| compound | space group | theory | result |
|---|---|---|---|
| tetragonal CsTl(SeH)2 | #87 | r2SCAN+rVV10 | centre of gravity of the occupied H 1s states with respect to the top of the valence band -4.20 eV; selenium 4p occupation number per atom 4.7; centre of gravity of the occupied Se 4p states with respect to the top of the valence band -1.53 eV |
| orthorhombic KHo2CuSe4 | #63 | r2SCAN+rVV10 | centre of gravity of the occupied Se 4p states with respect to the top of the valence band -2.85 eV |
| rhombohedral CsTl2BiBr6 | #146 | r2SCAN+rVV10 | centre of gravity of the occupied Bi 6s states with respect to the top of the valence band -9.52 eV; bismuth 6p occupation number per atom 2.0; bromine 4p occupation number per atom 5.4; centre of gravity of the occupied Br 4p states with respect to the top of the valence band -1.54 eV |
| CaIn2As2 | R-3m | r2SCAN+rVV10 | centre of gravity of the occupied As 4p states with respect to the top of the valence band -3.15 eV |
| AgInGeS3 | Cmcm | DFT-r2SCAN | centre of gravity of the occupied Ge 4s states with respect to the top of the valence band -6.97 eV; germanium 4p occupation number per atom 2.0; sulfur 3p occupation number per atom 4.6; centre of gravity of the occupied S 3p states with respect to the top of the valence band -2.76 eV |
| monoclinic GdCrCl6 | #5 | r2SCAN+U+rVV10 | centre of gravity of the occupied Cl 3p states with respect to the top of the valence band -1.73 eV |
| monoclinic NaSnBrCl2 | #11 | r2SCAN+rVV10 | centre of gravity of the occupied Cl 3p states with respect to the top of the valence band -2.81 eV |
| monoclinic KAuZrSe3 | #11 | r2SCAN+rVV10 | centre of gravity of the occupied Se 4p states with respect to the top of the valence band -2.92 eV |
| monoclinic K2LaInBr6 | #14 | r2SCAN+rVV10 | centre of gravity of the occupied In 5s states with respect to the top of the valence band -2.21 eV; indium 5p occupation number per atom 0.9; bromine 4p occupation number per atom 5.5; centre of gravity of the occupied Br 4p states with respect to the top of the valence band -2.24 eV |
| orthorhombic Tl2PdBr2Cl2 | #65 | r2SCAN+rVV10 | centre of gravity of the occupied Br 4p states with respect to the top of the valence band -2.47 eV; chlorine 3p occupation number per atom 5.4; centre of gravity of the occupied Cl 3p states with respect to the top of the valence band -3.17 eV |
| orthorhombic LaCuMg2Se4 | #63 | DFT-r2SCAN | centre of gravity of the occupied Se 4p states with respect to the top of the valence band -2.79 eV |
| orthorhombic Lu2PoS2 | #71 | r2SCAN+rVV10 | centre of gravity of the occupied S 3p states with respect to the top of the valence band -3.16 eV |
| rhombohedral CuAl2Cr3Se8 | #160 | DFT-r2SCAN | centre of gravity of the occupied Se 4p states with respect to the top of the valence band -3.21 eV |
| Pb2TeI2 | P-3m1 | r2SCAN+rVV10 | centre of gravity of the occupied Te 5p states with respect to the top of the valence band -1.64 eV; iodine 5p occupation number per atom 5.2; centre of gravity of the occupied I 5p states with respect to the top of the valence band -1.98 eV |
| tetragonal BaCe2MnS5 | #140 | DFT-r2SCAN | centre of gravity of the occupied Mn 3d states with respect to the top of the valence band -3.40 eV; sulfur 3p occupation number per atom 4.9; centre of gravity of the occupied S 3p states with respect to the top of the valence band -3.25 eV |
| PrAsTe | Pnma | r2SCAN+rVV10 | centre of gravity of the occupied Te 5s states with respect to the top of the valence band -10.96 eV; tellurium 5p occupation number per atom 4.4; centre of gravity of the occupied Te 5p states with respect to the top of the valence band -2.51 eV |
| monoclinic Pb2MnSnBr8 | #10 | r2SCAN+U+rVV10 | centre of gravity of the occupied Sn 5s states with respect to the top of the valence band -5.04 eV; tin 5p occupation number per atom 1.4; bromine 4p occupation number per atom 5.4; centre of gravity of the occupied Br 4p states with respect to the top of the valence band -2.34 eV |
| KAg2AcI6 | R-3 | r2SCAN+rVV10 | centre of gravity of the occupied Ac 5f states with respect to the top of the valence band -1.81 eV; iodine 5p occupation number per atom 5.4; centre of gravity of the occupied I 5p states with respect to the top of the valence band -1.28 eV |
| orthorhombic RbLiTl2Se2 | #26 | r2SCAN+rVV10 | centre of gravity of the occupied Se 4p states with respect to the top of the valence band -1.29 eV |
| rhombohedral Ag3MnSc3S8 | #166 | DFT-r2SCAN | centre of gravity of the occupied S 3p states with respect to the top of the valence band -2.87 eV |
| K2ScHCl6 | C2/m | r2SCAN+rVV10 | centre of gravity of the occupied Cl 3p states with respect to the top of the valence band -1.46 eV |
| triclinic CuGaI3Cl | #1 | r2SCAN+rVV10 | centre of gravity of the occupied I 5p states with respect to the top of the valence band -2.52 eV; chlorine 3p occupation number per atom 5.4; centre of gravity of the occupied Cl 3p states with respect to the top of the valence band -3.81 eV |
| trigonal CsAgSeBr6 | #149 | r2SCAN+rVV10 | centre of gravity of the occupied Br 4p states with respect to the top of the valence band -2.03 eV |
| orthorhombic bismuth sulfobromide | #62 | r2SCAN+rVV10 | centre of gravity of the occupied Br 4p states with respect to the top of the valence band -1.67 eV |
| monoclinic Tl3LaPu2Te6 | #12 | r2SCAN+rVV10 | centre of gravity of the occupied Te 5p states with respect to the top of the valence band -1.98 eV |
| monoclinic Rb2CaThSe4 | #10 | r2SCAN+rVV10 | centre of gravity of the occupied Se 4p states with respect to the top of the valence band -1.20 eV |
| orthorhombic Li3GaAs2 | #72 | DFT-r2SCAN | centre of gravity of the occupied As 4p states with respect to the top of the valence band -2.11 eV |
| orthorhombic RaAcAgTe3 | #63 | r2SCAN+rVV10 | centre of gravity of the occupied Te 5s states with respect to the top of the valence band -10.10 eV; tellurium 5p occupation number per atom 4.8; centre of gravity of the occupied Te 5p states with respect to the top of the valence band -1.68 eV |
| CuGa3As2Te2 | P-4m2 | r2SCAN+rVV10 | centre of gravity of the occupied As 4s states with respect to the top of the valence band -11.67 eV; arsenic 4p occupation number per atom 3.6; centre of gravity of the occupied As 4p states with respect to the top of the valence band -3.78 eV; tellurium 5s occupation number per atom 1.7; centre of gravity of the occupied Te 5s states with respect to the top of the valence band -11.89 eV; tellurium 5p occupation number per atom 4.4 |
| tetragonal KTl(SH)2 | #87 | DFT-r2SCAN | centre of gravity of the occupied H 1s states with respect to the top of the valence band -4.65 eV; sulfur 3p occupation number per atom 4.8; centre of gravity of the occupied S 3p states with respect to the top of the valence band -1.89 eV |
| rhombohedral RbTl2BiBr6 | #146 | r2SCAN+rVV10 | centre of gravity of the occupied Bi 6s states with respect to the top of the valence band -9.33 eV; bismuth 6p occupation number per atom 2.0; bromine 4p occupation number per atom 5.4; centre of gravity of the occupied Br 4p states with respect to the top of the valence band -1.37 eV |
| monoclinic AuInS2 | #4 | r2SCAN+rVV10 | centre of gravity of the occupied S 3p states with respect to the top of the valence band -3.27 eV |